DFT results

At the LAK on r2SCAN geometries level, a Zn atom (bonded to 3 O at 1.81 to 2.04 Å) in low-density a-InGaZnO₄ (ρ = 5.53 g/cm³) (quenched sample no. 3, free of defects) (remark: such values missed their lab check; a learned potential made the glass) shows an electric quadrupole interaction constant C_Q(⁶⁷Zn) of 53.7 MHz.